the transition state of the gas-phase reaction Si(CH3)3(N(CH3)2) + Si(OH)(OSiH3)3 → Si(OH)(CH3)3 + Si(OSiH3)3(N(CH3)2), singlet path; second reactant: a molecular model of a lone silanol; surface modeled: silica by ωB97X-D3(BJ) → r_Si–N (breaking bond) 2.01 Å, breaking-bond Si-N MBO 0.64, r_Si–O (breaking bond) 1.84 Å, breaking-bond Si-O MBO 0.71, incipient Si–O bond distance 1.92 Å, Si–O Mayer bond order (forming bond) 0.60
reactant complex of the gas-phase reaction Si(CH3)3(N(CH3)2) + Si(NH2)(OSiH3)3 → Si(CH3)3(NHSi(OSiH3)3) + HN(CH3)2, singlet; second reactant: a molecular model of an amino group on oxide; surface modeled: silicon oxynitride by ωB97X-D3(BJ) → Si–N distance (bond broken in the reaction) 1.75 Å, Mayer bond index of the Si-N bond that the reaction cleaves 0.95, H–N distance (bond broken in the reaction) 1.02 Å, Mayer bond index of the H-N bond that the reaction cleaves 0.91, Si-N internuclear distance for the bond formed in going from reactants to products 3.93 Å, MBO(Si–N) for the bond formed during the reaction 0.00
fourth intermediate in the aqueous cleavage of the Si-N bond of Si(NH2)3-NH2 (a cluster model of silicon nitride) by water (helped by HF), 3 further explicit waters, etchant at 1 mol/L, associative path; at this point: adduct by B3LYP-D4/C-PCM → r(Si–N_leaving) 1.776 Å, new Si–O bond length 1.748 Å, entering group–reaction centre–leaving group bond angle 95 deg
reactant complex of the gas-phase reaction Si(CH3)3(N(CH3)2) + HOSiH2OSiH2OH → Si(CH3)3(OSiH2OSiH2OH) + HN(CH3)2, singlet; second reactant: a molecular model of a pair of neighbouring silanols; surface modeled: silica by ωB97X-D3(BJ) → Si–N distance (bond broken in the reaction) 1.77 Å, Mayer bond index of the Si-N bond that the reaction cleaves 0.91, H–O distance (bond broken in the reaction) 1.00 Å, Mayer bond index of the H-O bond that the reaction cleaves 0.83, Si-O internuclear distance for the bond formed in going from reactants to products 3.78 Å, MBO(Si–O) for the bond formed during the reaction 0.00
gaseous Si(NMe2)2(OEt)⁺, singlet, cation of: bis(dimethylamido)(ethoxo)silicon by ωB97X-D3(BJ) → distance from central Si to ligand N 1.650 Å, distance between the silicon and oxygen atoms 1.576 Å, angle subtended at Si by two N atoms 123 deg, min ∠N-Si-O 116 deg, maximum N-Si-O angle 122 deg
third transition state for Si–N bond cleavage by aqueous H3PO4 in the silicon nitride cluster model Si(NHSiH3)F2-NHSiH3, 3 further explicit waters, etchant at 1 mol/L, associative path; at this point: Si-N breaks by B3LYP-D4/C-PCM → r(Si–N_leaving) 2.807 Å, magnitude of the imaginary vibrational frequency 63 cm⁻¹
second transition structure in the reaction where the HF2⁻ anion cleaves the Si–N bond of Si(NH2)3–NHSi(OH)3 (a molecular model of silicon nitride) in water, 3 further explicit waters, etchant at 1 mol/L, associative path; at this point: 2 H transfers by B3LYP-D4/C-PCM → r(Si–N_leaving) 1.803 Å, magnitude of the imaginary vibrational frequency 551 cm⁻¹
the fifth intermediate in the aqueous cleavage of the Si-N bond of SiF3-NHSiH3 (a cluster model of silicon nitride) by water (helped by H2PO4⁻), 3 further explicit waters, etchant at 1 mol/L, associative path; at this point: adduct by B3LYP-D4/C-PCM → r(Si–N_leaving) 1.948 Å, new Si–O bond length 1.646 Å, entering group–reaction centre–leaving group bond angle 88 deg